## Sc4N3 in R-3m
r²SCAN results
theoretical band gap: 0.00 eV

## AlVO4 in Cmcm
r²SCAN+U results
mass density: 3.65 g/cm3

## Sm3BiO3 in P42/mnm
r²SCAN results
mass density: 8.24 g/cm3

## InAl(BO3)2 in R-3
r²SCAN results
magnetization M: 0.00 μB per atom

## ZrAsSe in Immm
r²SCAN results
light transmittance τv of a layer of thickness 10 nm under daylight illumination: 31 %
plasmonic figure of merit −ε′/ε″ at 633 nm: 0.00
reflectivity R(λ = 633 nm): 45 %
reflectivity difference ΔR between polarisations at λ = 633 nm: 26 points

## Sr2AlSiBO7 in P21
r²SCAN results
volume: 12.3 A^3/atom

## LaRhSi in P213, spin-orbit: if heavy
r²SCAN with the coupling to phonons results
linear specific heat coefficient γel (r2SCAN, incl. any SOC correction): 2.73 mJ/(mol K²)

## MgZnGeO4 in Imma
HSE06 with spin-orbit coupling where it matters results
electron effective mass m*: 0.31 m_0

## LiInPb2 in P4/mmm, spin-orbit: if heavy
Eliashberg theory (on r²SCAN's linear response, with PBEsol's spin-orbit correction) results
clean-limit coherence length (r2SCAN, with any SOC correction): 90 nm
r2SCAN Fermi-surface spread of the superconducting gap Δk, including any spin-orbit correction: 21 %
λ⟨ω²⟩ (r2SCAN, with any SOC correction): 76 meV²

## NiGe(BO3)2 in R-3
r²SCAN+U results
remark: the magnetic order is undecided
magnetization M: 0.20 μB per atom

## Ti2FeNiSb2 in I-42d
LAK results
magnetization M: 0.00 μB per atom

## PdCdAs in I4/mmm
r²SCAN results
volume: 18.9 A^3/atom

## B2AsP in R3m
r²SCAN with spin-orbit coupling results
valley splitting at the valence band maximum (r2SCAN): 0.000 meV

## ZrTiO4 in P2/c
r²SCAN results
magnetization M: 0.00 μB per atom

## Ba3InAsP2 in Cmce
r²SCAN results
incompressibility: 41 GPa

## WSbOF9 in P4/n
r²SCAN+rVV10 results
incompressibility: 28 GPa